Simulation summary

rev-vdW-DF2 gives GaAgHf [P-6m2, #187] an elastic constant C13 of 78.88 GPa, an elastic constant C33 of 171.5 GPa, an elastic constant C44 of 57.02 GPa, a ν_VRH of 0.292, a polycrystalline longitudinal sound velocity of 4.226 km s⁻¹ and a polycrystalline shear wave velocity of 2.289 km s⁻¹.